DFT results

Task: estimate the r2SCAN meta-GGA result for the (010) surface of Cs2K2Cd3O5 [P-1].
Answer: ionization potential 2.38 eV

Task: estimate the r²SCAN's bands fitted to HSE06's (with spin-orbit coupling) result for ordered In0.75Ga0.25N [#8] (temperature: 900, bands: hse06, doping: 19).
Answer: bandgap of the input band structure (HSE06 with spin-orbit coupling, negative if the bands overlap) 1.02 eV

Task: estimate the r2SCAN meta-GGA result for RbBiO2 [#15].
Answer: calculated direct band gap 2.43 eV

Q: What does r2SCAN meta-GGA give for ZnScGaO4 [P2/m]?
A: The volume is 11.3 Å³ per atom.

Task: estimate the r2SCAN meta-GGA result for Li2Pd3Au7 [#69].
Answer: volume 16.1 Å³ per atom

Q: What does PBEsol+U give for V4O7 [P-1]?
A: The electronic dielectric constant is 12.34, the wavenumber of the lowest optical phonon at the Γ point is 158 1/cm, the highest zone-centre phonon wavenumber with the longitudinal-optical (LO) correction is 724 1/cm, the highest principal index of refraction is 4.00 and the mean infrared-active phonon frequency is 288 1/cm.

Q: What does r2SCAN meta-GGA give for dibarium trisilicate [#14]?
A: The elastic shear modulus is 34 GPa and the Young's modulus is 87 GPa.

Task: estimate the Boltzmann equation in r²SCAN result for delafossite CuGaO2 [R-3m].
Answer: ratio of κ_L in the most conductive direction to that in the least conductive at room temperature (Boltzmann transport, r²SCAN) 1.85, smallest principal value of the lattice thermal conductivity tensor at room temperature from the Boltzmann transport equation with r²SCAN 23.24 W/m·K, mean phonon Γ/ω (r2SCAN, 300 K) 1.7 % and orientation-averaged phonon thermal conductivity at room temperature from r²SCAN Boltzmann transport calculations 29.82 W/m·K

Q: What does r²SCAN+rVV10 give for SrCaSn [Pnma]?
A: The lattice thermal conductivity along the a axis at room temperature from the Boltzmann transport equation with r2SCAN is 1.97 W/m·K, the lattice thermal conductivity along the b axis at room temperature (BTE, r2SCAN) is 2.42 W/m·K, the c-axis κ_lat at room temperature from first-principles Boltzmann transport (r²SCAN) is 2.11 W/m·K, the phonon mean free path at which the normalized cumulative κ_L reaches 0.5 (BTE with r2SCAN, T = 300 K) is 26.2 nm, the isotopically pure average lattice thermal conductivity at room temperature (r2SCAN, BTE) is 2.20 W/m·K and the r2SCAN BTE 4ph share of heat-carrying phonon scattering at room temperature is 11.3 %.

As measured, FeGe (P213) has a saturation moment per atom of 0.5 μB (B20, bulk, field-saturated helimagnet).
Q: What does DFT (PBEsol) give for B20 FeGe [P213]?
A: The net magnetization is 0.51 μB per atom.

Q: What does r²SCAN+U give for Cu2NiSiO5 [#12]?
A: The MFP above which phonons contribute half of κ_L at room temperature from the Boltzmann transport equation with r²SCAN+U is 75.3 nm and the relative weight of four-phonon processes in the scattering of heat-conducting phonons at room temperature (r2SCAN+U Boltzmann transport) is 9.0 %.

Task: estimate the HSE06 hybrid DFT result for ordered In0.5Ga0.5As0.5P0.5 [#24].
Answer: calculated energy band gap 1.41 eV

Q: What does r²SCAN+rVV10 give for In3GaSb4 [I-42m]?
A: The lattice thermal conductivity along the a axis at room temperature from the Boltzmann transport equation with r2SCAN is 11.92 W/m·K, the lattice thermal conductivity along the b axis at room temperature (BTE, r2SCAN) is 11.92 W/m·K, the c-axis κ_lat at room temperature from first-principles Boltzmann transport (r²SCAN) is 10.84 W/m·K, the phonon mean free path at which the normalized cumulative κ_L reaches 0.5 (BTE with r2SCAN, T = 300 K) is 255.9 nm, the isotopically pure average lattice thermal conductivity at room temperature (r2SCAN, BTE) is 11.61 W/m·K and the r2SCAN BTE 4ph share of heat-carrying phonon scattering at room temperature is 19.7 %.

Task: estimate the r2SCAN meta-GGA result for matlockite-type samarium oxide chloride.
Answer: bulk modulus 86 GPa

Task: estimate the r²SCAN+rVV10 result for Pd2InSe3 [#164].
Answer: mass per unit volume 7.55 g/cc, signed distance to the hull of all other phases (positive above) 38 meV/atom, cohesive energy E_c 3.73 eV per atom and D(E_F) 0.40 per eV per atom

Task: estimate the r²SCAN+rVV10 result for SrPtIn [#62].
Answer: net magnetization 0.00 μB per atom